Computed values

1. Sr3MgIrO6 (space group R-3c), (11-20) surface, ending in 2 Sr over 2 O: r2SCAN meta-GGA directionally averaged tensile surface stress 1.2 N/m
2. orthorhombic PdInBi (space group Cmcm, no. 63): r2SCAN+rVV10 calculated E_g^SOC 0.00 eV